| Crystal | Symmetry | System | Functional | Remark | Result |
|---|---|---|---|---|---|
| BaTiO3 (barium titanium oxide) | P4mm | (110) slab, tetragonal perovskite structure, 16.8 Å slab, a cut that shares one atomic plane's atoms between the two sides, with O outermost on both sides, reconstructed in a cell of 6.96 × 6.96 Å at 107°, for the Ba atom 0.91 Å below the outermost atom | r²SCAN | in r2SCAN the structure is unstable, or nearly so, even before it's strained; may depend on the slab's thickness | QTAIM atomic charge 1.61 e; nearest Ba–O separation 2.577 Å |
| IrAl3(0001) slab | P6_3/mmc | Na3As-type structure, 15.5 Å slab, stepped surface, 8.53 × 8.53 Å cell at 60°, one of the two faces, Al atom 2.31 Å below the topmost atom | r²SCAN | r2SCAN probably overstates the clean faces' magnetism; may depend on the slab's thickness | QTAIM atomic charge 1.83 e; nearest Al–Ir separation 2.487 Å |
| SiC | F-43m | (100) surface, 19.6 Å slab, cut between atomic planes 1.09 Å apart, with Si outermost on one side and C on the other, reconstructed in a cell of 4.35 × 4.35 Å, on the side cut with Si outermost, for the Si atom 2.18 Å below the outermost atom | r²SCAN | may depend on the slab's thickness | QTAIM atomic charge 2.75 e; nearest Si–C separation 1.881 Å |
| NiGa(111) slab | Pm-3m | stepped cleavage, slab 16.6 Å thick, in-plane lattice vectors of 4.07 and 7.05 Å, top nickel atom | r²SCAN | - | QTAIM atomic charge -0.21 e; nearest Ni–Ga separation 2.263 Å |
| NiGe | Pnma | (001) surface, MnP-type structure, axes b < a < c, 17.4 Å slab, cut between atomic planes 1.00 Å apart, with Ge outermost on both sides, reconstructed in a cell of 5.31 × 6.91 Å, for the Ge atom 1.71 Å below the outermost atom | r²SCAN | - | QTAIM atomic charge 0.06 e; nearest Ge–Ni separation 2.289 Å |
| ZnS (zinc(II) sulfide) | P6_3mc | (0001) slab, S atom lying 0.73 Å under the outermost atom on one side of a 18.8 Å wurtzite slab, cut with steps in a 7.62 Å × 7.62 Å cell of angle 60° | r²SCAN | may depend on the slab's thickness | QTAIM atomic charge -0.89 e; nearest S–Zn separation 2.265 Å |
| TaAl3 | I4/mmm | (101) surface, D022 structure, 17.5 Å slab, with a stepped cut in a cell of 5.04 × 7.40 Å at 73°, for the Al atom 0.73 Å below the outermost atom | r²SCAN | r2SCAN probably overstates the clean faces' magnetism | QTAIM atomic charge 0.18 e; nearest-neighbour Al-Al distance 2.682 Å; local magnetic moment 0.00 μ_B |
| LiF (lithium fluoride) | Fm-3m | (111) slab, outermost F atom on one side of a stepped slab, thickness 16.1 Å, in-plane cell 5.64 Å × 5.64 Å, cell angle 60° | r²SCAN | a lower structure may be missing; may depend on the slab's thickness | QTAIM atomic charge -0.91 e; nearest F–Li separation 1.819 Å |
| NiSi2 (nickel disilicide) | Fm-3m | (100) slab, fluorite structure, 16.2 Å slab, stepped cleavage, lateral cell 5.38 Å by 5.38 Å, silicon atom (Si) lying 0.89 Å under the outermost atom | r²SCAN | - | QTAIM atomic charge 0.30 e; nearest Si–Ni separation 2.218 Å |